Simulation summary

amorphous InGaZnO4 (cooled at 3 K/ps), Zn atom (bonded to 4 O at 1.95 to 2.05 Å), defect-free, quenched sample 7; DFT-r2SCAN (remark: such values missed their lab check; a learned potential made the glass; the sign means little, as η is near 1); ⁶⁷Zn C_Q: -18.8 MHz; EFG asymmetry parameter η: 0.96